Calculated properties

compound	space group	system	method	remark	result
SiH4* on Si-terminated NiSi2(111)	-	-	r2SCAN+rVV10//rev-vdW-DF2	the same calculation in rev-vdW-DF2 missed its lab check	adsorption energy (negative if bound) -0.20 eV
TiN(100) from a bare start, with 8.4 N per nm² substituted, each by 2 O	-	reaction N(surface) + 2 H2O(g) → 2 O(surface) + NH3(g) + 1/2 H2(g), 0.71 nm² slab cell	rev-vdW-DF2//r2SCAN+rVV10	not checked against measurements; a rebuilt layer, which a real surface needn't reach	mean reaction energy (from zero up to this coverage) -2.08 eV; mean reaction energy (from 5.6 per nm² up to this coverage) -2.40 eV
coherently strained Cu on Ta(110)	-	3 ML film	r2SCAN+rVV10	-	work function 4.69 eV; shortest distance from the first layer to substrate Ta 2.63 Å; Bader charge per atom of the first layer -0.31 e; magnitude of the top layer's Hirshfeld spin moment per atom 0.00 μB; top layer's d-band centre relative to the Fermi level -2.07 eV
free-standing (0001) film of 4 cation layers cut from hexagonal (P-3m1) La2O3	-	Miller indices referred to a 3.9 × 3.9 × 6.1 Å cell, 2×2 surface cell, 7 H2O adsorbed per 53 Å² cell on each surface	r2SCAN+rVV10	this method missed its lab check; the film left that phase as it relaxed, and what it became depends on the search; the phase may yet survive in DFT	energy change from the bare film (per H2O taken up, negative if favorable) -1.199 eV
InGaZnO4	P2/m	Si on Ga's site next to a vacancy of O, with its cations ordered, on the O site with 2 Ga + 2 Zn neighbours at a mean 1.99 Å, net spin 1 μB at charge +2 and 0 μB at charge +1, in a metastable form at charge +2	DD-r2SCAN + one-dimensional multiphonon theory with HSE06 coupling	one charge is never the lowest (negative U); the pair isn't bound at some charges; from an extrapolated curve; near or past the s-wave limit, so it only shows fast capture; such values missed their lab check badly, and real capture can be far faster	direct multiphonon capture cross-section at 300 K (electron capture at charge +2) 1.2e-12 cm²
bare W(110)	-	reaction [C2H5S]* + Mo(CO)6 → [C2H5S]Mo(CO)5* + CO at a full inhibitor layer of ethanethiol (bound by EtSH → C2H5S* + ½ H2; 6.1 per nm²), less one molecule per cell,, 1.48 nm² cell, gas at 10 Pa	transition-state theory on rev-vdW-DF2//r2SCAN+rVV10	not checked against measurements; an unconfirmed saddle; other bonds change too; with estimated vibrations	log10 of the net rate per site in s⁻¹, ignoring competing reactions (150 °C) -8.4; log10 of the net rate per site in s⁻¹, ignoring competing reactions (250 °C) -7.3; log10 of the net rate per site in s⁻¹, ignoring competing reactions (350 °C) -6.5
Si–N bond rupture upon H2SO4 attack on the silicon nitride model compound SiF3-NHSiH3 in aqueous media	-	extra explicit H2O: 3, etchant: 1 mol/L, preassociated, mechanism: associative	PBE0-D3(BJ)/SMD//B3LYP-D4	this method missed its lab check; rough, as its top isn't a saddle; ωB97M-V's Si-N barriers are far below those from measured etch rates	Gibbs energy barrier at 25 °C (largest rise from the reactants or any minimum reached first, even off the path) 43.8 kJ/mol; log10 of the Eyring rate per bond in s⁻¹ (25 °C, 1 mol/L of preassociated etchant) 5.1
amorphous HfO2 surface bearing 6.7 OH groups per nm²	-	MoCl5 adsorbed on a full inhibitor layer of aniline (bound by aniline + OH* → C6H6N* + H2O; 4.2 per nm²), in-plane cell area 1.19 nm²	rev-vdW-DF2//r2SCAN+rVV10	not checked against measurements; one patch of a glass that a learned potential made; the adsorbed precursor is ionized, so this holds only at about one per cell	molecular adsorption energy (negative if bound) -0.76 eV
α-Al2O3	R-3c, rhombohedral	C_Al–H_i, charge 0, C3 symmetry, local vibrational mode: the 2nd highest of 4, a bend or wag of H across its bond to C, 2-fold degenerate	HSE06 at r2SCAN's lattice	-	harmonic wavenumber 1429 cm-1
Ru(0001), with a full layer of H in fcc hollows	-	C atom (bonded to 3 H and N; one of 2 alike) of intact adsorbed 1,3-dimethylimidazol-2-ylidene, coverage 0.99 per nm²	r2SCAN ΔSCF on r2SCAN+rVV10 geometries	not checked against measurements; at best metastable, as a reacted form is lower; the hole is probably overscreened in this small cell	core-level C 1s binding-energy shift (relative to C bonded to 3 H and N in gaseous IMe, after adding the adsorbate-free surface's work function) -0.53 eV; final-state (screening) part of the C 1s shift (relative to C bonded to 3 H and N in gaseous IMe, after adding the adsorbate-free surface's work function) -2.02 eV
pristine anatase TiO2(101)	-	surface Ti atom (bonded to 5 O, and to O of the adsorbate; 0.7 Å below the adsorbate-free surface's top heavy atom) beside the adsorbed product of the step MoO2Cl2 → MoO2Cl* + Cl*, surface coverage 0.86 nm⁻²	HSE06 ΔSCF on r2SCAN+rVV10 geometries	its lab check passed, but had no case like this; its calibration, in a metal, may not carry over; the product may have lower forms; less sure for a transition metal in a compound	core-level Ti 2p3/2 binding energy (from the vacuum level of the adsorbate-free surface, calibrated to one measured line) 463.64 eV
gas-phase dissociative ionization e⁻ + Si(SiMe3)F2 → Si(SiMe3)F⁺ + F + 2 e⁻	-	-	PBE0-D3(BJ)//ωB97X-D3(BJ)	not checked against measurements	thermochemical threshold energy at 0 K 12.77 eV
tetragonal NbAs	I4_1md, tetragonal	isolated 1.18 nm thick (001) slab, 8 atomic layers thick, inequivalent surfaces, Nb-terminated top covered by an ordered nitrogen overlayer at 8.3 atoms nm⁻², T = 300 K, current ∥ the more conductive in-plane ⟨100⟩ axis	PBEsol on rescaled r2SCAN geometries	not checked against measurements	ballistic conductance per width (Fermi level shifted by -0.2 eV) 8.06 G₀/nm; ballistic conductance per width (Fermi level shifted by -0.1 eV) 8.12 G₀/nm; ballistic conductance per width (Fermi level shifted by +0.1 eV) 5.17 G₀/nm; ballistic conductance per width (Fermi level shifted by +0.2 eV) 4.54 G₀/nm
orthorhombic Ni2Si	Pnma, orthorhombic	isolated 0.18 nm thick (010) slab, 1 monolayer, 300 K, transport along [100]	PBEsol on rescaled r2SCAN geometries	not checked against measurements	ballistic conductance per width 2.75 G₀/nm; ballistic conductance per cross-sectional area 1.16 ×10¹⁵ S/m²; ratio to the bulk's ballistic conductance per area 1.69; ratio to the bulk's conductivity (at the same constant relaxation time) 1.85; share of the ballistic conductance in the majority spin channel 64 %
wurtzite-type AlN with calcium substituted on 4.17% and titanium on 4.17% of the cation sites	-	stress-free, single Al44Ca2Ti2N48 special quasirandom structure, lowest-barrier path found without constraints for polarization reversal in 48 formula units	DFT (PBEsol)	not checked against measurements	switching barrier 78.6 meV per formula unit
BH⁺ formation from gas-phase B(O)H (e⁻ + B(O)H → BH⁺ + O + 2e⁻)	-	-	r2SCAN-D4//ωB97X-D3(BJ)	not checked against measurements	thermochemical threshold energy at 0 K 19.21 eV
O vacancy in the interfacial region of orthorhombic Hf0.5Zr0.5O2(100) on amorphous SiO2	-	1.8 Å into the amorphous SiO2 from interface 1, total charge 0, reaction: Si-Si + H2 → Si-H + H-Si	RPBE + transition-state theory with a kT/h prefactor	one path at one site in one model; not checked against measurements	log10 of the zero-point-corrected forward rate per second (at 125 °C) -18.3; log10 of the zero-point-corrected forward rate per second (at 400 °C) -5.3
fifth transition state in the aqueous cleavage of the Si-N bond of Si(NH2)3-NHSiF3 (a cluster model of silicon nitride) by water (helped by H3PO4)	-	3 further explicit waters, etchant at 1 mol/L, associative path; at this point: H transfer	B3LYP-D4/C-PCM	-	Si-N distance (bond to the leaving group) 2.032 Å; magnitude of the imaginary frequency 933 cm-1
decomposition of *Al(C2H5)3 to *Al(C2H5)2 and *C2H5 over RhAl(110)	-	-	non-spin-polarized r2SCAN+rVV10//rev-vdW-DF2	the same calculation in rev-vdW-DF2 missed its lab check; these minima needn't be the lowest	forward barrier from the local minimum just before the transition state 0.091 eV; reverse barrier from the local minimum just after the transition state 0.129 eV
a 5-layer stack of WSe2 in AbA CaC AcA CbC BcB stacking	-	sites lettered from the bottom, anions in capitals	rev-vdW-DF2 with spin-orbit coupling	not checked against measurements	theoretical band gap 0.94 eV
amorphous SiO2 surface bearing 4.1 OH groups per nm²	-	reaction OH* + CF3C2H4SH → C3H4F3S* + H2O, 1.45 nm² surface unit cell, gas-phase pressure of 10 Pa	transition-state theory on rev-vdW-DF2//r2SCAN+rVV10	this method missed its lab check on sticking probabilities; an unconfirmed saddle; one patch of a glass that a learned potential made; the slab has a lower form; with estimated vibrations	Arrhenius activation energy of the reaction from the adsorbed state (250 °C) 1.37 eV; log10 of the rate constant of the reaction from the adsorbed state in s⁻¹ (250 °C) -1.2; log10 of the reverse rate constant in s⁻¹ (250 °C) 9.4; log10 of the reaction probability per collision (250 °C) -13.0
step in which adsorbed CH3NCH and adsorbed O react to give adsorbed CH3NC and adsorbed OH on Mo(111)	-	-	optB88-vdW//rev-vdW-DF2	the same calculation in rev-vdW-DF2 missed its lab check	activation barrier from the separately adsorbed reactants 0.79 eV
Ge-substituted wurtzite Al0.67Sc0.33N (cation-site fraction 12.5%) with compensating cation vacancies (cation-site fraction 4.17%)	-	cell and ions relaxed to zero stress, one Al24Sc16Ge6N48 SQS cell, single ferroelectric domain	hybrid DFT (HSE06)	not checked against measurements	elastic constant C11 280 GPa; elastic constant C12 133 GPa; elastic constant C13 110 GPa; elastic constant C33 208 GPa; elastic constant C44 93 GPa
dissociation of cyclo[CH(SiCl)CHCHCHCH]* into cyclo[CH(Si)CHCHCHCH]* and Cl* on the Si-terminated (011) surface of MnP-type RhSi (axes b < a < c)	-	-	rev-vdW-DF2	this method missed its lab check	activation barrier from the adsorbed reactant 0.24 eV
amorphous ternary oxide containing indium and gallium in a mole ratio of 1 to 5	-	Ga atom (neighbours O at 1.93, 1.97, 1.98 and 2.00 Å; H at 1.62 Å; nearest metal Ga at 2.99 Å; 1.62 Å from the defect) at an O vacancy holding one H (charge -1; as H on metal; the missing O was bonded to 3 Ga; nearest metals Ga at 1.6 Å, In at 1.8 Å, Ga at 2.1 Å, Ga at 3.1 Å and Ga at 3.4 Å)	LAK on r2SCAN geometries	such values missed their lab check; a learned potential made the glass; metals trap two of the electrons, and in HSE06 such forms are almost never as stable as charge +1	quadrupole coupling C_Q of ⁷¹Ga -8.6 MHz; field-gradient asymmetry η 0.36
amorphous In-Ga-Zn oxide (In:Ga:Zn = 2:1:2)	-	Zn atom (bonded to 4 O at 1.91 to 2.08 Å), defect-free, quenched sample 3	DFT (r2SCAN)	such values missed their lab check; a learned potential made the glass	quadrupole coupling C_Q of ⁶⁷Zn -25.9 MHz; field-gradient asymmetry η 0.75
LiF(100)	-	reaction Li* + F* + HNMe2(g) → Li vacancy + Li(NMe2)(g) + HF(g) at a top Li atom (originally bonded to 5 F), 1.18 nm² cell	r2SCAN+rVV10	this method missed its lab check on which materials etch	overall reaction energy per atom removed 5.89 eV
breaking of the Si-O bond in a cluster model of SiO2, Si(OSiH3)3-OSiH3, on reaction with HF in the aqueous phase	-	with 3 extra explicit water molecules and 1 M etchant, via an associative route	PBE0-D3(BJ)/SMD//B3LYP-D4	this method missed its lab check; the change with temperature is unreliable	log10 of the Eyring rate per bond in s⁻¹ (80 °C, 1 mol/L of etchant) 0.4
free pair of neutral chlorine and argon atoms	-	zero of energy at infinitely separated atoms, lowest electronic state obtained	scalar-relativistic PBE0	not checked against measurements	interaction energy (0.45 Å apart) 983.5 eV; interaction energy (0.5 Å apart) 741.6 eV; interaction energy (0.6 Å apart) 454.8 eV; interaction energy (0.7 Å apart) 300.4 eV; interaction energy (0.8 Å apart) 203.3 eV; interaction energy (0.9 Å apart) 133.2 eV
the gas-phase reaction Cu(dmap)2 + NH3 → Cu(NH2)(dmap) + Hdmap	-	dmap: 1-dimethylamino-2-propoxo	transition-state theory on PBE0-D3(BJ)	not checked against measurements; the saddle lies below the separated products; the barrier from the reactants' complex may be much higher	log10 of the rate per molecule in s⁻¹ under 100 Pa of the co-reactant (200 °C) -2.4; log10 of the rate per molecule in s⁻¹ under 100 Pa of the co-reactant (300 °C) -1.6; log10 of the rate per molecule in s⁻¹ under 100 Pa of the co-reactant (400 °C) -1.1
electron-induced loss of a singly charged chlorine cation from gas-phase TiOCl leaving neutral TiO and 2 free electrons	-	-	CCSD(T)//ωB97X-D3(BJ)	not checked against measurements; some of this molecule's thresholds have a large triples correction	thermochemical threshold energy at 0 K 17.53 eV
amorphous In-Ga-Zn oxide (In:Ga:Zn = 2:1:1)	-	O atom (of a hydroxyl; neighbours In at 2.10 Å (which has 5 O), In at 2.17 Å (5 O), In at 2.27 Å (6 O); H at 0.997 Å; 1.0 Å from the defect) at interstitial H (charge +1; as a hydroxyl; nearest metals In at 2.4 Å, In at 2.5 Å, Ga at 2.6 Å, In at 2.8 Å and In at 3.0 Å)	r2SCAN ΔSCF	a learned potential made the glass; without the cell's charged background, about 0.2 eV higher per unit of positive charge	core-level O 1s binding-energy shift (relative to its element's mean in the defect-free film) 1.80 eV